crystal  space group  system  method  result
hexagonal tungsten carbide (WC)  No. 187  freestanding [2-1-10]-oriented nanowire, 0.6 nm in diameter,, 8 atoms per repeat, as W4C4  r²SCAN  share of the bulk's bonds lost in the ideal cut (bonds of up to 2.64 Å) 33 %; share of undercoordinated atoms in the ideal cut 88 %
Au  Fm-3m  free-standing 1.31 nm diameter [111] nanowire, 55 atoms per repeat  r²SCAN  share of the bulk's bonds lost in the ideal cut (bonds of up to 3.5 Å) 22 %; share of undercoordinated atoms in the ideal cut 65 %